Compound; Space group; Theory; Volume [Å³ per atom]
SrRh2O4; Pmmn; r2SCAN meta-GGA; 13.2
YInTe; P4/nmm; r2SCAN+rVV10; 27.8
ZrICl3; Pc; HSE06+D3; 30.9
TaO2Br; Cmcm; r2SCAN+rVV10; 17.1
CaTlGa; P-6m2; r2SCAN meta-GGA; 24.6
Li2YSn; F-43m; r2SCAN meta-GGA; 22.4
MgIr3B4; P6_3/m; r2SCAN+rVV10; 10.5
Mg4Rh2ZnSn; P4/mmm; r2SCAN+rVV10; 16.6
Lu3Ir; Pnma; r2SCAN+rVV10; 24.1
Be(N3)Cl; P2/c; r2SCAN+rVV10; 14.4
Cs2As4O7; Imm2; r2SCAN+rVV10; 22.0
Li3Ta2VO9; P3c1; r2SCAN meta-GGA; 10.1